Relaxed structures from a DFT study of these cases:
- N on O's site with added H near the interface of amorphous SiO2 on amorphous InGaZnO4 (model 2)
- N on O's site near the interface of amorphous SiO2 on amorphous InGaZnO4 (model 2)

They can include metastable forms and reference structures, such as a clean host or a free molecule. Learned potentials proposed many of the starting structures, and made any amorphous part.

A periodic cell (Ga20In20NO149Si35Zn20, charge +1), relaxed in r2SCAN:
245
Lattice="11 0 0 0 11 0 0 0 26.7144" pbc="T T T"
O 6.962 1.451 0.077
In 8.364 5.746 0.113
O 3.412 9.005 0.112
In 10.912 9 0.058
Zn 8.971 1.15 0.213
O 7.176 3.931 0.533
Zn 10.695 3.513 0.601
O 6.684 6.859 0.777
Zn 5.865 0.163 0.893
O 6.667 9.408 0.986
Ga 2.433 10.494 1.006
O 9.68 10.559 1.095
Zn 2.601 7.517 1.196
O 9.663 7.794 1.307
O 4.075 0.152 1.548
Zn 2.357 2.527 1.684
O 3.905 6.216 1.694
O 9.499 2.391 1.779
O 1.36 9.17 1.788
O 0.987 4.051 2.005
O 1.611 0.838 2.147
O 9.049 5.277 2.108
In 8.436 9.226 2.269
Zn 10.632 0.758 2.364
Zn 10.655 6.585 2.399
In 7.79 3.323 2.539
In 5.666 6.65 2.603
O 6.22 0.32 2.94
O 1.464 6.857 2.931
O 3.449 3.31 3.003
In 2.773 5.237 3.186
Ga 4.424 10.516 3.244
N 6.478 1.76 3.476
O 7.388 7.67 3.49
O 6.707 5.013 3.644
Ga 1.67 8.622 3.6
O 3.602 8.888 3.619
In 10.978 3.581 3.748
Ga 8.461 5.869 3.843
O 8.692 10.647 3.783
Zn 4.755 2.458 4.075
O 0.074 1.588 4.165
Zn 1.877 0.887 4.333
O 9.066 3.982 4.409
O 4.43 6.274 4.41
O 10.012 6.686 4.426
O 3.847 0.649 4.547
O 0.938 10.019 4.613
Ga 7.51 0.787 4.736
O 1.461 4.652 5.071
Zn 10.14 10.99 5.135
Zn 7.097 8.488 5.255
Ga 5.706 5.128 5.358
Ga 3.78 7.77 5.41
O 1.85 7.793 5.485
O 4.507 3.681 5.612
O 5.201 9.015 5.821
O 8.858 1.347 5.855
Ga 2.696 3.65 6.134
In 0.255 6.334 6.124
O 2.249 1.854 6.203
O 6.658 6.683 6.161
O 8.376 9.523 6.201
O 6.345 0.866 6.306
O 7.03 4.183 6.423
In 9.111 3.302 6.505
Ga 1.165 9.463 6.457
In 4.451 10.978 6.492
O 0.06 10.932 6.945
O 4.006 6.745 7.01
O 9.555 5.335 7.086
O 2.818 9.806 7.196
Ga 0.884 1.482 7.437
Zn 6.245 2.651 7.358
Ga 7.748 5.759 7.359
O 10.943 8.294 7.441
Zn 8.06 0.398 7.474
O 10.929 3.046 7.545
Zn 5.598 7.765 7.503
Ga 9.13 8.793 7.671
O 2.82 4.136 7.899
O 8.085 2.295 8.211
O 1.115 6.102 8.194
Ga 3.024 5.989 8.347
O 8.218 7.369 8.386
O 4.458 0.64 8.53
Zn 3.382 2.51 8.838
Zn 0.233 4.46 8.846
O 8.469 10.083 8.873
O 5.418 3.056 9.032
O 5.478 8.828 9.006
O 1.729 1.405 9.076
O 7.245 5.193 9.095
Ga 0.716 7.815 9.244
In 3.562 9.743 9.167
O 2.63 7.762 9.544
O 4.236 5.785 9.779
Ga 8.765 6.154 9.84
Ga 8.656 2.711 9.894
Ga 5.69 4.641 9.941
O 0.566 9.582 10.039
Zn 9.881 10.559 10.146
O 10.017 1.499 10.185
O 9.539 4.389 10.212
O 10.361 7.094 10.236
In 7.046 8.92 10.349
In 5.279 1.331 10.445
Ga 0.76 1.967 10.514
O 3.68 2.623 10.834
O 1.077 3.819 10.776
O 7.383 2.148 11.139
Ga 3.748 7.087 11.123
O 3.538 10.615 11.051
O 7.921 7.097 11.198
O 6.122 10.627 11.316
Ga 2.772 3.925 11.649
O 8.743 9.723 11.59
O 5.915 4.735 11.769
O 5.365 7.882 11.828
In 1.62 10.114 11.755
Zn 10.603 4.655 11.956
O 0.964 1.105 12.104
O 3.029 5.691 12.215
In 9.691 7.933 12.282
O 2.772 8.274 12.279
In 7.627 0.389 12.497
Zn 6.947 3.387 12.694
O 10.839 6.299 12.847
In 6.722 6.403 12.79
In 4.441 9.648 12.762
Zn 1.515 7.062 13.18
O 0.352 9.057 13.298
O 2.593 3.434 13.413
O 6.181 1.849 13.504
O 8.107 4.736 13.533
O 10.365 3.468 13.622
O 8.197 7.568 13.848
O 2.479 10.489 13.803
O 9.025 0.754 13.858
In 0.971 2.099 13.901
O 5.663 10.481 14.184
In 3.488 5.074 14.268
O 5.291 6.24 14.398
Si 1.171 9.858 14.491
Si 9.194 4.102 14.591
Si 5.632 0.994 14.778
O 0.198 0.074 14.996
O 2.203 6.512 15.077
Si 9.553 0 15.154
O 4.167 1.508 15.253
O 8.986 9.511 15.322
O 8.316 3.033 15.439
Si 8.191 8.118 15.371
O 4.05 8.248 15.626
O 1.663 2.485 15.734
Si 5.32 7.243 15.711
O 9.862 5.032 15.757
O 6.622 8.156 15.799
O 1.458 8.919 15.763
O 6.623 1.154 16.063
O 3.913 3.973 16.148
Si 2.545 7.772 16.064
Si 3.184 2.407 16.153
O 9.216 0.8 16.508
Si 8.008 1.868 16.512
O 8.892 7.259 16.524
O 5.118 6.214 16.945
Si 9.401 5.844 17.09
Si 4.66 4.746 17.432
O 2.563 7.518 17.642
O 3.171 1.953 17.688
O 5.912 3.888 17.899
O 8.222 5.082 17.895
O 7.989 2.44 18.019
O 10.558 6.158 18.173
O 0.737 0.779 18.396
Si 7.406 3.847 18.536
O 3.607 4.854 18.623
Si 2.002 1.772 18.787
O 1.372 3.189 19.245
Si 2.563 7.926 19.21
O 9.842 9.768 19.241
Si 10.829 0.049 19.543
O 2.978 9.463 19.474
Si 10.844 6.554 19.726
O 1.107 7.551 19.776
O 2.859 1.088 19.983
O 3.62 7.042 20.033
O 7.391 3.892 20.148
Si 3.776 5.449 20.133
O 9.889 1.133 20.322
O 9.666 7.424 20.442
O 0.121 5.158 20.522
Si 2.522 10.61 20.536
Si 1.244 3.99 20.647
Si 9.259 8.988 20.59
O 0.924 10.507 20.621
O 5.25 5.231 20.674
O 7.663 9.04 20.942
O 2.651 4.715 21.02
Si 6.462 4.444 21.362
Si 9.342 0.594 21.759
O 0.954 2.865 21.772
O 9.775 9.984 21.823
O 7.72 0.538 21.854
O 3.133 10.492 22
O 5.807 3.227 22.201
Si 7.19 10.013 22.183
O 7.249 5.473 22.297
O 5.597 9.877 22.266
O 9.974 1.529 22.911
Si 4.367 10.6 23.01
Si 0.401 2.263 23.151
O 4.851 1.089 23.399
O 9.53 4.974 23.412
O 8.745 7.405 23.404
Si 8.183 5.882 23.547
Si 5.256 2.631 23.577
O 7.762 9.74 23.689
O 1.314 1.208 23.999
O 3.89 3.353 24.145
O 0.402 3.466 24.219
O 0.862 5.994 24.256
Si 8.777 8.687 24.394
O 3.883 9.889 24.37
Si 10.706 4.88 24.486
O 6.411 2.869 24.707
O 3.14 7.326 24.766
O 10.209 9.213 24.859
O 7.495 5.654 24.964
Si 1.982 6.355 25.364
Si 3.934 8.62 25.353
O 5.503 8.245 25.494
Si 1.129 1.262 25.617
Si 3.402 3.506 25.676
O 8.079 8.24 25.822
O 2.686 4.94 25.888
O 10.183 4.896 26.047
O 10.719 1.823 26.194
O 2.318 2.341 26.223
O 1.405 10.785 26.211
Si 6.318 2.91 26.324
O 4.706 3.161 26.631
O 1.226 7.123 26.574
Si 6.661 8.205 26.583

A periodic cell (Ga20In20NO149Si35Zn20, net moment 1 μB), relaxed in r2SCAN:
245
Lattice="11 0 0 0 11 0 0 0 26.7144" pbc="T T T"
O 6.946 1.437 0.048
In 8.373 5.75 0.131
O 3.402 9.001 0.1
In 10.902 8.987 0.051
Zn 8.959 1.13 0.203
O 7.174 3.924 0.521
Zn 10.682 3.489 0.61
O 6.681 6.859 0.767
Zn 5.849 0.163 0.891
O 6.657 9.409 0.97
Ga 2.415 10.492 1.005
O 9.673 10.536 1.075
Zn 2.593 7.514 1.2
O 9.646 7.761 1.278
O 4.058 0.149 1.544
Zn 2.331 2.518 1.71
O 3.903 6.218 1.69
O 9.473 2.362 1.754
O 1.349 9.158 1.779
O 0.973 4.035 2.002
O 1.576 0.827 2.131
O 9.041 5.259 2.113
In 8.431 9.214 2.264
Zn 10.588 0.749 2.388
Zn 10.643 6.576 2.407
In 7.789 3.318 2.54
In 5.66 6.664 2.605
O 6.218 0.306 2.93
O 1.457 6.851 2.928
O 3.461 3.312 2.986
In 2.78 5.237 3.192
Ga 4.426 10.5 3.238
N 6.478 1.751 3.466
O 7.385 7.677 3.483
O 6.697 5.015 3.642
Ga 1.663 8.616 3.601
O 3.595 8.876 3.61
In 10.995 3.597 3.782
O 8.718 10.669 3.753
Ga 8.454 5.858 3.853
Zn 4.756 2.451 4.064
O 0.075 1.594 4.173
Zn 1.869 0.877 4.33
O 9.057 3.974 4.41
O 4.424 6.269 4.417
O 10.005 6.682 4.426
O 3.835 0.648 4.527
O 0.931 10.017 4.612
Ga 7.513 0.783 4.728
O 1.484 4.653 5.079
Zn 10.139 10.987 5.145
Zn 7.083 8.49 5.251
Ga 5.708 5.126 5.358
Ga 3.775 7.767 5.414
O 1.848 7.795 5.486
O 4.522 3.663 5.617
O 5.19 9.018 5.823
O 8.853 1.342 5.858
Ga 2.712 3.64 6.139
In 0.257 6.331 6.127
O 2.263 1.841 6.217
O 6.658 6.688 6.166
O 8.38 9.525 6.184
O 6.339 0.866 6.3
O 7.032 4.19 6.432
In 9.109 3.3 6.506
Ga 1.163 9.459 6.459
In 4.434 10.993 6.482
O 4.003 6.747 7.021
O 0.059 10.928 6.954
O 9.557 5.331 7.117
O 2.812 9.81 7.199
Ga 0.889 1.477 7.443
Zn 6.23 2.655 7.351
Ga 7.745 5.763 7.367
Zn 8.04 0.403 7.471
Zn 5.593 7.774 7.504
O 10.943 8.293 7.451
O 10.926 3.035 7.554
Ga 9.13 8.798 7.659
O 2.827 4.128 7.904
O 8.078 2.299 8.213
O 1.122 6.105 8.216
Ga 3.026 5.977 8.353
O 8.219 7.381 8.395
O 4.457 0.646 8.532
Zn 3.383 2.504 8.844
Zn 0.211 4.471 8.832
O 8.469 10.09 8.865
O 5.425 3.056 9.042
O 5.477 8.83 9.016
O 1.726 1.401 9.089
O 7.242 5.204 9.11
Ga 0.722 7.815 9.25
In 3.561 9.749 9.166
O 2.637 7.77 9.564
O 4.23 5.778 9.793
Ga 8.769 6.163 9.843
Ga 8.656 2.722 9.888
Ga 5.689 4.641 9.95
O 0.578 9.584 10.048
Zn 9.898 10.562 10.12
O 10.009 1.504 10.203
O 9.539 4.397 10.221
O 10.368 7.098 10.253
In 7.062 8.928 10.337
In 5.277 1.325 10.446
Ga 0.755 1.977 10.518
O 3.682 2.627 10.844
O 1.076 3.825 10.792
O 7.391 2.163 11.146
Ga 3.746 7.1 11.122
O 3.551 10.628 11.057
O 7.929 7.106 11.208
O 6.139 10.627 11.335
Ga 2.775 3.936 11.647
O 8.766 9.734 11.583
O 5.907 4.74 11.786
O 5.366 7.879 11.836
In 1.631 10.125 11.761
Zn 10.609 4.669 11.955
O 0.96 1.111 12.111
O 3.021 5.706 12.221
In 9.7 7.941 12.28
O 2.78 8.289 12.297
In 7.674 0.412 12.466
Zn 6.938 3.39 12.699
In 6.725 6.412 12.79
In 4.465 9.659 12.752
O 10.838 6.304 12.87
Zn 1.516 7.075 13.177
O 0.356 9.065 13.316
O 2.606 3.445 13.419
O 6.207 1.833 13.512
O 10.365 3.469 13.629
O 8.1 4.737 13.554
O 2.478 10.513 13.815
O 9.024 0.752 13.883
In 0.984 2.109 13.899
O 8.2 7.577 13.858
O 5.64 10.469 14.222
In 3.498 5.094 14.257
O 5.301 6.254 14.415
Si 1.177 9.87 14.501
Si 9.195 4.1 14.597
Si 5.641 0.987 14.783
O 0.203 0.081 15.02
O 2.21 6.521 15.086
Si 9.561 -0.001 15.173
O 4.182 1.533 15.25
Si 8.198 8.121 15.379
O 9.002 9.508 15.351
O 8.323 3.033 15.457
O 1.67 2.497 15.739
Si 5.329 7.255 15.726
O 4.058 8.256 15.656
O 9.87 5.027 15.766
O 6.632 8.166 15.82
O 1.47 8.933 15.777
O 6.624 1.152 16.077
Si 3.195 2.424 16.146
Si 2.55 7.779 16.072
O 3.92 3.991 16.151
O 9.218 0.796 16.529
Si 8.009 1.865 16.522
O 8.892 7.252 16.533
O 5.135 6.225 16.964
Si 9.409 5.841 17.094
Si 4.668 4.755 17.434
O 3.184 1.964 17.682
O 2.555 7.513 17.651
O 5.919 3.895 17.905
O 8.239 5.078 17.914
O 7.988 2.436 18.031
O 10.572 6.16 18.171
O 0.747 0.783 18.383
Si 7.41 3.846 18.543
O 3.613 4.858 18.626
Si 2.011 1.778 18.774
O 1.377 3.193 19.235
Si 2.564 7.926 19.215
O 9.854 9.766 19.224
Si 10.835 0.052 19.527
O 2.98 9.463 19.474
Si 10.848 6.553 19.725
O 1.111 7.551 19.791
O 2.866 1.092 19.971
O 3.623 7.044 20.039
Si 3.779 5.45 20.135
O 7.39 3.89 20.155
O 9.889 1.135 20.298
O 9.666 7.425 20.431
O 0.122 5.155 20.519
Si 2.526 10.618 20.529
Si 1.245 3.986 20.643
Si 9.262 8.99 20.572
O 0.928 10.517 20.611
O 5.251 5.235 20.68
O 7.666 9.044 20.917
O 2.65 4.715 21.017
Si 6.456 4.437 21.368
Si 9.34 0.598 21.737
O 7.717 0.539 21.823
O 0.956 2.853 21.757
O 9.777 9.99 21.801
O 3.136 10.504 21.992
O 5.791 3.214 22.19
O 5.597 9.875 22.242
Si 7.19 10.014 22.162
O 7.24 5.458 22.311
O 9.966 1.535 22.887
Si 4.372 10.594 23.005
Si 0.399 2.258 23.141
O 4.865 1.076 23.402
O 9.53 4.979 23.408
O 8.726 7.408 23.385
Si 5.251 2.625 23.576
Si 8.181 5.881 23.554
O 7.77 9.748 23.662
O 1.303 1.196 23.983
O 3.88 3.337 24.134
O 0.402 3.465 24.198
O 0.858 5.988 24.251
Si 8.771 8.687 24.381
O 3.882 9.87 24.351
Si 10.702 4.873 24.487
O 6.41 2.882 24.693
O 3.134 7.317 24.753
O 10.211 9.195 24.84
O 7.506 5.662 24.974
Si 3.927 8.609 25.348
Si 1.98 6.346 25.36
O 5.495 8.232 25.482
Si 1.119 1.25 25.607
Si 3.392 3.491 25.67
O 8.064 8.258 25.802
O 2.684 4.93 25.874
O 10.181 4.877 26.043
O 10.705 1.812 26.164
O 2.308 2.329 26.203
O 1.401 10.773 26.194
Si 6.315 2.906 26.316
O 4.701 3.15 26.614
O 1.226 7.115 26.567
Si 6.654 8.204 26.575

A periodic cell (Ga20In20NO149Si35Zn20, charge +1), relaxed in r2SCAN:
245
Lattice="11 0 0 0 11 0 0 0 26.7144" pbc="T T T"
O 7.075 1.485 0.101
In 8.37 5.855 0.082
In 0.053 9.037 0.078
Zn 9.051 1.158 0.206
O 3.502 9.037 0.177
O 7.26 4.002 0.489
Zn 10.698 3.553 0.575
O 6.731 7.053 0.794
O 6.845 9.652 0.994
O 9.799 10.566 1.045
Ga 2.617 10.522 1.122
Zn 2.676 7.558 1.259
O 9.77 7.811 1.296
Zn 6.15 0.518 1.516
Zn 2.314 2.55 1.667
O 3.956 6.212 1.694
O 4.288 0.011 1.832
O 9.606 2.428 1.823
O 1.468 9.195 1.838
O 1.019 4.088 1.99
O 9.074 5.316 2.079
O 1.652 0.84 2.21
Zn 10.705 6.513 2.345
In 8.494 9.166 2.285
Zn 10.562 0.7 2.475
In 7.842 3.379 2.522
In 5.724 6.637 2.59
O 1.492 6.835 2.907
O 3.461 3.268 2.97
N 6.538 1.806 3.115
In 2.813 5.214 3.175
O 7.492 7.589 3.487
Ga 4.564 10.203 3.48
O 8.985 10.766 3.545
O 6.739 5.027 3.622
In 0.001 3.559 3.717
Ga 1.621 8.572 3.652
O 3.527 8.706 3.735
Ga 8.496 5.92 3.832
Zn 4.829 2.334 3.905
O 6.367 10.096 3.855
O 0.119 1.576 4.213
Zn 1.919 0.833 4.325
Ga 7.312 0.67 4.43
O 9.113 4.022 4.392
O 4.424 6.207 4.41
O 10.087 6.673 4.406
O 3.855 0.562 4.527
O 0.885 9.985 4.641
O 1.512 4.599 5.029
Zn 6.902 8.607 5.154
Zn 10.042 10.958 5.186
Ga 5.717 5.082 5.3
O 4.559 3.567 5.526
O 1.783 7.739 5.542
Ga 3.714 7.66 5.455
O 8.646 1.281 5.642
O 5.037 8.951 5.992
Ga 2.755 3.58 6.064
In 0.246 6.271 6.112
O 6.63 6.688 6.115
O 8.381 9.521 6.071
O 6.211 0.923 6.241
O 2.267 1.782 6.192
In 9.027 3.223 6.399
O 7.023 4.179 6.389
Ga 1.093 9.43 6.477
In 4.353 10.991 6.516
O 10.968 10.938 6.926
O 3.966 6.62 7.025
O 9.533 5.276 7.101
Zn 7.872 0.357 7.313
Zn 6.138 2.653 7.261
Ga 7.721 5.756 7.307
O 2.689 9.862 7.258
Ga 0.858 1.469 7.4
O 10.855 2.995 7.427
Zn 5.553 7.673 7.517
O 10.877 8.281 7.451
Ga 9.059 8.791 7.592
O 2.814 4.055 7.832
O 8.02 2.246 8.117
O 1.061 6.041 8.173
Ga 2.954 5.888 8.344
O 8.181 7.364 8.338
O 4.415 0.597 8.567
Zn 10.99 4.468 8.702
Zn 3.345 2.471 8.833
O 8.364 10.088 8.77
O 5.386 3.034 8.988
O 7.165 5.211 9.048
O 5.402 8.722 9.04
O 1.669 1.414 9.053
Ga 0.656 7.781 9.23
In 3.52 9.687 9.176
O 2.561 7.72 9.536
Ga 8.583 2.663 9.81
O 4.132 5.705 9.802
Ga 8.689 6.14 9.807
Ga 5.636 4.618 9.915
O 0.484 9.547 10.027
Zn 9.808 10.543 10.033
O 9.961 1.478 10.119
O 9.463 4.351 10.146
O 10.307 7.034 10.214
In 6.997 8.91 10.319
In 5.25 1.305 10.439
Ga 0.689 1.971 10.491
O 3.669 2.629 10.808
O 1.027 3.8 10.785
O 3.484 10.587 11.05
O 7.333 2.116 11.086
Ga 3.682 7.059 11.118
O 7.865 7.092 11.168
O 6.074 10.594 11.311
O 8.704 9.714 11.516
Ga 2.723 3.912 11.63
O 5.899 4.713 11.737
In 1.554 10.101 11.728
O 5.293 7.845 11.843
Zn 10.562 4.642 11.909
O 0.904 1.092 12.073
O 2.968 5.672 12.226
In 9.648 7.927 12.237
O 2.7 8.255 12.262
In 7.594 0.363 12.467
Zn 6.934 3.37 12.662
O 10.785 6.286 12.813
In 6.682 6.386 12.768
In 4.378 9.621 12.767
Zn 1.464 7.033 13.174
O 0.295 9.048 13.281
O 2.597 3.389 13.392
O 6.159 1.834 13.471
O 8.094 4.726 13.497
O 10.351 3.463 13.601
O 8.996 0.742 13.819
O 8.163 7.565 13.813
O 2.432 10.48 13.779
In 0.952 2.083 13.877
O 5.619 10.474 14.169
In 3.457 5.046 14.257
O 5.272 6.194 14.39
Si 1.127 9.842 14.468
Si 9.18 4.101 14.566
Si 5.607 0.989 14.755
O 0.163 0.064 14.977
O 2.165 6.487 15.062
Si 9.518 10.996 15.124
O 4.147 1.514 15.236
Si 8.164 8.11 15.338
O 8.938 9.514 15.291
O 8.295 3.035 15.412
O 4.023 8.223 15.568
O 1.641 2.476 15.714
O 9.849 5.031 15.735
Si 5.294 7.219 15.685
O 1.428 8.898 15.733
O 6.597 8.131 15.773
O 6.601 1.157 16.036
Si 2.521 7.756 16.033
Si 3.161 2.403 16.141
O 3.878 3.974 16.148
O 9.191 0.801 16.476
Si 7.986 1.873 16.488
O 8.887 7.261 16.486
O 5.086 6.214 16.936
Si 9.39 5.849 17.068
Si 4.644 4.742 17.426
O 2.564 7.517 17.611
O 3.16 1.957 17.677
O 5.906 3.884 17.867
O 8.203 5.09 17.862
O 7.98 2.444 17.995
O 10.534 6.166 18.167
O 0.749 0.795 18.418
Si 7.396 3.853 18.511
O 3.626 4.846 18.647
Si 2.018 1.782 18.803
Si 2.571 7.935 19.179
O 1.401 3.197 19.279
O 9.858 9.796 19.277
O 2.99 9.472 19.432
Si 10.86 0.064 19.578
Si 10.849 6.565 19.717
O 1.116 7.56 19.743
O 2.895 1.092 19.981
O 3.633 7.061 20.005
O 7.387 3.913 20.12
Si 3.802 5.472 20.144
O 9.945 1.16 20.37
O 0.143 5.175 20.516
O 9.689 7.443 20.454
Si 2.567 10.607 20.523
Si 9.292 9.009 20.628
O 0.969 10.509 20.634
Si 1.271 4.013 20.673
O 5.275 5.283 20.703
O 2.675 4.75 21.039
O 7.703 9.068 21.006
Si 6.504 4.489 21.359
Si 9.401 0.616 21.807
O 0.993 2.904 21.817
O 7.777 0.571 21.895
O 9.831 10.004 21.854
O 3.212 10.465 21.968
O 5.861 3.284 22.222
O 7.351 5.51 22.256
Si 7.251 10.05 22.251
O 5.665 9.884 22.374
O 10.045 1.536 22.965
Si 4.397 10.625 23.032
Si 0.461 2.296 23.204
O 4.86 1.133 23.362
O 9.63 5.066 23.413
O 8.805 7.472 23.41
Si 8.258 5.94 23.524
Si 5.31 2.657 23.585
O 7.871 9.814 23.744
O 1.398 1.252 24.048
O 3.963 3.391 24.181
O 0.441 3.506 24.264
O 0.982 6.025 24.291
Si 8.873 8.736 24.423
O 3.853 9.949 24.39
Si 10.786 4.946 24.508
O 6.482 2.851 24.705
O 3.278 7.362 24.84
O 7.539 5.701 24.924
O 10.326 9.222 24.879
Si 2.1 6.391 25.403
Si 4.018 8.706 25.396
O 5.611 8.464 25.514
Si 1.234 1.286 25.67
Si 3.503 3.543 25.72
O 8.168 8.293 25.849
O 2.788 4.976 25.936
O 10.226 4.978 26.056
O 10.811 1.839 26.22
O 2.403 2.389 26.274
Si 6.42 2.926 26.324
O 1.57 10.84 26.308
O 1.33 7.165 26.602
Si 6.753 8.431 26.625
O 4.809 3.178 26.654

A periodic cell (Ga20In20NO149Si35Zn20, charge +1), relaxed in r2SCAN:
245
Lattice="11 0 0 0 11 0 0 0 26.7144" pbc="T T T"
In 8.387 5.771 0.06
In 0.005 9.036 0.078
Zn 9.032 1.17 0.24
O 6.984 1.449 0.196
O 3.54 9.046 0.169
O 7.264 3.947 0.517
Zn 10.73 3.527 0.58
O 6.705 6.897 0.747
Zn 5.877 0.134 0.941
O 6.819 9.476 0.904
O 9.752 10.567 1.036
Ga 2.557 10.51 1.113
Zn 2.664 7.549 1.241
O 9.743 7.839 1.323
Zn 2.31 2.555 1.692
O 3.95 6.211 1.701
O 4.234 0.058 1.807
O 9.581 2.425 1.789
O 1.444 9.178 1.821
O 1.018 4.091 1.991
O 9.071 5.339 2.088
O 1.638 0.841 2.175
In 8.486 9.23 2.288
Zn 10.588 0.735 2.449
Zn 10.698 6.562 2.36
In 7.911 3.443 2.566
In 5.715 6.662 2.59
O 1.481 6.843 2.942
O 3.372 3.262 3.085
In 2.818 5.25 3.205
N 6.588 2.054 3.456
O 7.463 7.65 3.462
Ga 4.565 10.276 3.479
Ga 1.617 8.599 3.643
O 8.955 10.813 3.579
O 6.751 5.09 3.656
O 3.525 8.771 3.72
In 0.05 3.615 3.767
Ga 8.489 5.991 3.839
O 6.372 10.175 3.771
Zn 4.822 2.457 3.991
O 0.151 1.634 4.214
Zn 1.939 0.872 4.296
O 9.149 4.076 4.409
O 4.426 6.261 4.416
O 10.059 6.75 4.428
O 3.874 0.628 4.525
Ga 7.358 0.655 4.485
O 0.888 10.024 4.629
O 1.504 4.66 5.074
Zn 6.88 8.664 5.131
Zn 10.109 0.077 5.154
Ga 5.726 5.154 5.331
Ga 3.71 7.721 5.453
O 1.783 7.787 5.543
O 4.539 3.648 5.557
O 8.682 1.327 5.681
O 5.036 9.009 5.965
Ga 2.728 3.626 6.108
In 0.23 6.33 6.128
O 6.641 6.736 6.128
O 8.306 9.574 6.106
O 2.306 1.818 6.24
O 6.222 0.941 6.274
In 9.04 3.27 6.422
O 7.019 4.218 6.409
In 4.335 0.053 6.524
Ga 1.09 9.472 6.471
O 10.976 10.98 6.924
O 3.973 6.674 7.023
O 9.532 5.317 7.12
Zn 7.898 0.386 7.337
Zn 6.173 2.676 7.293
Ga 7.721 5.795 7.329
O 2.691 9.89 7.257
Ga 0.874 1.5 7.417
O 10.883 3.039 7.434
O 10.864 8.321 7.443
Zn 5.559 7.741 7.506
Ga 9.043 8.826 7.592
O 2.823 4.113 7.869
O 8.042 2.279 8.139
O 1.062 6.087 8.178
Ga 2.965 5.956 8.357
O 8.18 7.399 8.361
O 4.41 0.63 8.58
Zn 0.024 4.497 8.727
Zn 3.347 2.506 8.848
O 8.38 10.117 8.794
O 5.393 3.062 9.003
O 5.409 8.762 9.045
O 1.673 1.439 9.074
O 7.181 5.233 9.067
Ga 0.656 7.815 9.23
In 3.521 9.72 9.179
O 2.568 7.745 9.535
Ga 8.594 2.694 9.832
O 4.157 5.751 9.804
Ga 8.703 6.166 9.821
Ga 5.645 4.646 9.927
O 0.501 9.578 10.026
O 9.964 1.502 10.146
Zn 9.821 10.565 10.053
O 9.479 4.379 10.162
O 10.316 7.067 10.226
In 7.009 8.93 10.323
In 5.256 1.328 10.446
Ga 0.694 1.99 10.51
O 3.676 2.652 10.823
O 1.033 3.821 10.795
O 7.34 2.14 11.101
Ga 3.697 7.08 11.127
O 3.489 10.607 11.059
O 7.874 7.11 11.184
O 6.083 10.616 11.315
O 8.714 9.73 11.532
Ga 2.726 3.929 11.645
In 1.563 10.116 11.739
O 5.9 4.734 11.751
Zn 10.567 4.66 11.924
O 5.306 7.867 11.852
O 0.912 1.107 12.089
O 2.981 5.689 12.233
In 9.653 7.943 12.255
O 2.708 8.27 12.265
In 7.604 0.382 12.47
Zn 6.928 3.386 12.674
O 10.79 6.301 12.829
In 6.686 6.404 12.781
In 4.389 9.64 12.767
Zn 1.472 7.047 13.176
O 0.305 9.06 13.291
O 2.59 3.41 13.406
O 6.166 1.842 13.481
O 8.089 4.736 13.515
O 10.347 3.47 13.605
O 9 0.737 13.835
O 8.167 7.573 13.831
O 2.443 10.487 13.791
In 0.95 2.096 13.89
O 5.625 10.478 14.176
In 3.462 5.062 14.267
O 5.274 6.212 14.403
Si 1.138 9.851 14.48
Si 9.177 4.103 14.575
Si 5.611 0.993 14.76
O 0.172 0.071 14.989
O 2.17 6.5 15.07
Si 9.528 10.993 15.137
O 4.15 1.519 15.236
O 8.959 9.507 15.316
O 8.297 3.033 15.42
Si 8.169 8.111 15.358
O 4.026 8.233 15.6
O 1.643 2.481 15.728
O 9.849 5.027 15.746
Si 5.298 7.23 15.704
O 1.434 8.909 15.748
O 6.601 8.141 15.793
O 6.603 1.156 16.044
Si 2.522 7.762 16.049
Si 3.165 2.404 16.145
O 3.883 3.974 16.153
O 9.195 0.797 16.488
Si 7.989 1.867 16.492
O 8.88 7.252 16.506
O 5.089 6.216 16.949
Si 9.395 5.842 17.08
Si 4.649 4.74 17.43
O 2.553 7.51 17.627
O 3.165 1.94 17.677
O 5.914 3.883 17.865
O 8.22 5.079 17.89
O 7.984 2.433 18.001
O 10.55 6.16 18.166
O 0.746 0.776 18.42
Si 7.4 3.84 18.517
O 3.628 4.83 18.649
Si 2.019 1.763 18.798
Si 2.574 7.914 19.197
O 1.399 3.18 19.266
O 9.862 9.772 19.275
O 2.988 9.451 19.456
Si 10.854 0.047 19.578
Si 10.852 6.543 19.721
O 1.125 7.529 19.773
O 2.892 1.074 19.981
O 3.645 7.038 20.012
O 7.375 3.873 20.126
Si 3.795 5.447 20.149
O 9.928 1.13 20.374
O 9.686 7.419 20.45
O 0.127 5.144 20.514
Si 2.558 10.594 20.533
Si 9.29 8.983 20.622
O 0.961 10.499 20.642
Si 1.261 3.988 20.663
O 5.258 5.232 20.722
O 2.658 4.732 21.037
O 7.699 9.044 20.99
Si 6.502 4.455 21.364
Si 9.4 0.584 21.816
O 0.99 2.865 21.796
O 7.778 0.536 21.928
O 9.824 9.97 21.859
O 3.193 10.461 21.986
O 7.356 5.493 22.23
Si 7.244 10.009 22.245
O 5.89 3.261 22.265
O 5.653 9.875 22.343
O 10.051 1.508 22.967
Si 4.397 10.611 23.026
Si 0.471 2.265 23.191
O 4.858 1.115 23.374
O 9.625 4.977 23.394
O 8.848 7.399 23.382
Si 8.269 5.879 23.503
Si 5.312 2.634 23.615
O 7.837 9.718 23.739
O 1.404 1.221 24.038
O 3.966 3.379 24.198
O 0.483 3.482 24.245
O 0.944 6.017 24.282
Si 8.88 8.661 24.396
O 3.893 9.934 24.399
Si 10.784 4.9 24.489
O 6.459 2.789 24.767
O 3.22 7.36 24.82
O 7.544 5.624 24.898
O 10.304 9.195 24.869
Si 2.056 6.384 25.398
Si 4.007 8.668 25.384
O 5.591 8.331 25.46
Si 1.219 1.266 25.659
Si 3.472 3.538 25.725
O 8.176 8.147 25.804
O 2.752 4.969 25.927
O 10.232 4.926 26.041
O 10.797 1.825 26.203
O 2.389 2.37 26.27
O 1.545 10.811 26.279
Si 6.37 2.904 26.381
Si 6.749 8.24 26.55
O 1.3 7.156 26.604
O 4.766 3.193 26.692
